DFT results

Within r²SCAN, AlMo₄Pt₃ (space group #38) is found to have a DOS near EF (about ±0.2 eV) of 0.564 states/eV per atom.

Within HSEsol+SOC, Al₃MoY₂ (space group #166) is found to have a DOS near EF (about ±0.2 eV) of 0.567 states/eV per atom.